Computed values

r2SCAN on r2SCAN+rVV10 geometries gives a C atom (in C6H18HfN3; bonded to 3 H and N; one of 6 alike) of the adsorbed product of the step O-H* + Hf(NMe2)4 → O-Hf(NMe2)3* + HNMe2 on a-HfO2 (6.7 OH/nm²) (adsorbed at an areal density of 0.84/nm²) (remark: one small patch, and a learned potential made the glass; the product may have lower forms) a Bader charge on C in the ground state of 0.39 e, a q_Bader(C) with the core hole (hole charge included) of -0.74 e, an extra electrons in the adsorbate's Bader volumes with the core hole relative to the ground state (overestimate of charge transfer) of 0.15 and a range of initial-state C 1s core-level shifts among like atoms (max − min) of 0.36 eV.

r2SCAN on r2SCAN+rVV10 geometries gives a C atom (in a molecule with no bond to the surface; bonded to 3 H and N; one of 2 alike) of intact adsorbed HNMe2 on a-SiO2 (4.1 OH/nm²) (adsorbed at an areal density of 0.69/nm²) (remark: one small patch, and a learned potential made the glass; the surface is metastable, as it has a lower form; at best metastable, as a reacted form is lower) a Bader charge on C in the ground state of 0.28 e, a q_Bader(C) with the core hole (hole charge included) of -0.77 e, an extra electrons in the adsorbate's Bader volumes with the core hole relative to the ground state (overestimate of charge transfer) of 0.08 and a range of initial-state C 1s core-level shifts among like atoms (max − min) of 0.19 eV.

r2SCAN on r2SCAN+rVV10 geometries gives a C atom (bonded to O and Mo; one of 3 alike) of intact adsorbed Mo(CO)6 on clean (110) surface of tungsten (adsorbed at an areal density of 0.88/nm²) (remark: at best metastable, as a reacted form is lower) a Bader charge on C in the ground state of 0.94 e, a q_Bader(C) with the core hole (hole charge included) of 0.30 e and an extra electrons in the adsorbate's Bader volumes with the core hole relative to the ground state (overestimate of charge transfer) of 0.97.

r2SCAN on r2SCAN+rVV10 geometries gives a C atom (bonded to 3 H and Si; one of 3 alike) of intact adsorbed SiMe3F on clean (100) surface of silicon with p(2×2) ordering of buckled dimers (adsorbed at an areal density of 0.85/nm²) (remark: at best metastable, as a reacted form is lower) a Bader charge on C in the ground state of -0.85 e, a q_Bader(C) with the core hole (hole charge included) of -1.45 e, an extra electrons in the adsorbate's Bader volumes with the core hole relative to the ground state (overestimate of charge transfer) of 0.12 and a range of initial-state C 1s core-level shifts among like atoms (max − min) of 0.18 eV.

r²SCAN predicts that interstitial C in Ru in P63/mmc (most stable site, C next to 6 Ru) has a q_Bader(C) of -0.84 e and a QTAIM atomic basin volume of C of 6.7 Å3.

r²SCAN gives the boron interstitial in 4H-carborundum (4H phase, in the +3 charge state) a C Bader charge averaged over 4 atoms located 1.7 Å from the center of the defect of -2.74 e, a Si Bader charge averaged over 6 atoms located 2.3 Å from the center of the defect of 2.75 e and a C Bader charge averaged over 5 atoms located 3.6 Å from the center of the defect of -2.73 e.

r2SCAN on r2SCAN+rVV10 geometries gives a C atom (bonded to 3 H and C; 0.9 Å above the adsorbate-free surface's top heavy atom) of intact adsorbed Si(OEt)4 on pristine surface of amorphous InGaZnO4 (adsorbed at an areal density of 0.86/nm²) (remark: one small patch, and a learned potential made the glass; at best metastable, as a reacted form is lower) a Bader charge on C in the ground state of -0.02 e, a q_Bader(C) with the core hole (hole charge included) of -1.14 e and an extra electrons in the adsorbate's Bader volumes with the core hole relative to the ground state (overestimate of charge transfer) of 0.11.

r2SCAN on r2SCAN+rVV10 geometries predicts that a C atom (bonded to H, C and N; 3.0 Å above the adsorbate-free surface's top heavy atom) of intact adsorbed imidazole on TiN(100) (clean surface) (adsorbed at an areal density of 0.86/nm²) (remark: the hole is probably overscreened in this small cell) has a q_Bader(C) with the core hole (hole charge included) of -0.82 e and an extra electrons in the adsorbate's Bader volumes with the core hole relative to the ground state (overestimate of charge transfer) of 0.83.